Crystal  Symmetry  System  Functional  Result
C₂K₂Pt(112̄0) surface  P3̄m1, No. 164  10.2 Å film  DFT (r2SCAN)  mean nearest-neighbor separation 2.028 Å; film thickness t from the outermost nuclear positions 7.711 Å; min. internuclear distance 1.262 Å
PbSe  Cmcm, No. 63  sheet, 1 layer  rev-vdW-DF2  mean nearest-neighbor separation 2.822 Å; distance between the outermost atomic planes 2.849 Å; lattice parameter along the a axis 4.377 Å